* amorphous SiO2 with 4.1 OH per nm², reaction O-H* + HfCl4 → O-HfCl3* + HCl at a full inhibitor layer of butylphosphonic acid (bound by BuPO3H2 + OH* → PC4H10O3* + H2O; 3.4 per nm²), 1.45 nm² cell, gas at 10 Pa: transition-state theory on r2SCAN+rVV10 (remark: not checked against measurements; an unconfirmed saddle; one patch of a glass that a learned potential made; the separated products may be too high; the slab has a lower form; with estimated vibrations) log10 of the site-normalized net reaction rate in s⁻¹ at 150 °C, with competing channels neglected -17.0, log10 of the site-normalized net reaction rate in s⁻¹ at 250 °C, with competing channels neglected -11.4, log10 of the site-normalized net reaction rate in s⁻¹ at 350 °C, with competing channels neglected -7.6
* clean W(110) surface, reaction MoCl5 → MoCl4* + Cl* at a full inhibitor layer of p-toluidine (bound by toluidine → C7H8N* + ½ H2; 2.0 per nm²), less one molecule per cell,, 1.48 nm² slab cell, gas phase at 10 Pa: transition-state theory on optB88-vdW//r2SCAN+rVV10 (remark: not checked against measurements; from a constrained structure, not a true saddle; other bonds change too; the product can fall back, so it assumes a further step that takes 1 s; with estimated vibrations) log10 of the site-normalized net reaction rate in s⁻¹ at 250 °C, with competing channels neglected 1.1, log10 of the site-normalized net reaction rate in s⁻¹ at 400 °C, with competing channels neglected 1.1, log10 of the site-normalized net reaction rate in s⁻¹ at 550 °C, with competing channels neglected 1.0
* amorphous Al2O3 surface with an OH density of 7.2 nm⁻², reaction AlMe3 → AlMe2* + Me* (AlMe3 = trimethylaluminium) at a full inhibitor layer of aniline (bound by aniline + OH* → C6H6N* + H2O; 4.5 per nm²), 1.11 nm² slab cell, gas phase at 10 Pa: transition-state theory on HSE06-D3(BJ)//r2SCAN+rVV10 (remark: not checked against measurements; from a constrained structure, not a true saddle; in the adsorbed product the ligand only bridges to the surface; one patch of a glass that a learned potential made; the product can fall back, so it assumes a further step that takes 1 s; the slab has a lower form; with estimated vibrations) log10 of the site-normalized net reaction rate in s⁻¹ at 150 °C, with competing channels neglected -32.6, log10 of the site-normalized net reaction rate in s⁻¹ at 250 °C, with competing channels neglected -29.4, log10 of the site-normalized net reaction rate in s⁻¹ at 350 °C, with competing channels neglected -27.2
* bare Ru(0001), reaction HfI4 → HfI3* + I* at a full inhibitor layer of aniline (bound by aniline → C6H6N* + ½ H2; 1.9 per nm²), less one molecule per cell,, 1.57 nm² cell, gas at 10 Pa: transition-state theory on rev-vdW-DF2//r2SCAN+rVV10 (remark: not checked against measurements; other bonds change too; the product can fall back, so it assumes a further step that takes 1 s; with estimated vibrations) log10 of the site-normalized net reaction rate in s⁻¹ at 150 °C, with competing channels neglected 0.5, log10 of the site-normalized net reaction rate in s⁻¹ at 250 °C, with competing channels neglected 0.5, log10 of the site-normalized net reaction rate in s⁻¹ at 350 °C, with competing channels neglected 0.5
* β-Si3N4(0001) surface with OH and NH densities of 6.0 and 6.0 nm⁻², respectively, reaction C4H12NSi* + H2 → C4H13NSi + H* at a full inhibitor layer of bis(dimethylamino)dimethylsilane (bound by SiMe2(NMe2)2 + H* → SiC4H12N* + C2H7N; 2.0 per nm²), 1.50 nm² slab cell, gas phase at 10 Pa: transition-state theory on optB88-vdW//r2SCAN+rVV10 (remark: r2SCAN+rVV10 missed its lab check on layers' densities and losses; the slab has a lower form) log10 of the site-normalized net reaction rate in s⁻¹ at 150 °C, with competing channels neglected -28.3, log10 of the site-normalized net reaction rate in s⁻¹ at 250 °C, with competing channels neglected -22.3, log10 of the site-normalized net reaction rate in s⁻¹ at 350 °C, with competing channels neglected -18.3, log10 of the site-normalized net reaction rate in s⁻¹ at 450 °C, with competing channels neglected -15.4
* pristine TiN(100), reaction RuCp2 → C10H9Ru* + H* (by C-H scission, with the H going to the surface's N; RuCp2 = bis(cyclopentadienyl)ruthenium) at a full inhibitor layer of ethanol (bound by EtOH → C2H5O* + ½ H2; 6.7 per nm²), less one molecule per cell,, 1.78 nm² slab cell, gas phase at 10 Pa: transition-state theory on optB88-vdW//r2SCAN+rVV10 (remark: not checked against measurements; a lower path may exist; its electronic state is in doubt; the product can fall back, so it assumes a further step that takes 1 s; with estimated vibrations) log10 of the site-normalized net reaction rate in s⁻¹ at 150 °C, with competing channels neglected -30.5, log10 of the site-normalized net reaction rate in s⁻¹ at 250 °C, with competing channels neglected -27.0, log10 of the site-normalized net reaction rate in s⁻¹ at 350 °C, with competing channels neglected -24.6
* amorphous HfO2 surface with an OH density of 6.7 nm⁻², reaction O-H* + Ru(EtCp)2 → O-Ru(EtCp)* + EtCpH (Ru(EtCp)2 = bis(ethylcyclopentadienyl)ruthenium) at a full inhibitor layer of butylphosphonic acid (bound by BuPO3H2 + OH* → PC4H10O3* + H2O; 3.3 per nm²), 1.19 nm² slab cell, gas phase at 10 Pa: transition-state theory on r2SCAN+rVV10 (remark: not checked against measurements; one patch of a glass that a learned potential made; with estimated vibrations) log10 of the site-normalized net reaction rate in s⁻¹ at 150 °C, with competing channels neglected -35.9, log10 of the site-normalized net reaction rate in s⁻¹ at 250 °C, with competing channels neglected -29.4, log10 of the site-normalized net reaction rate in s⁻¹ at 350 °C, with competing channels neglected -24.9